homogeneous gas reaction in which CoH(PF3)3 oxidatively adds SiH2Cl2 to afford CoH2(SiHCl2)(PF3)3; ωB97X-D3(BJ); q(Co) (Hirshfeld, reactant 1) -0.18 e; Si–H interatomic distance for the bond undergoing reaction in the second reactant 1.47 Å; second-reactant Mayer bond order for the Si–H bond that undergoes reaction 0.94; Hirshfeld charge at the Si center of the second reactant 0.35 e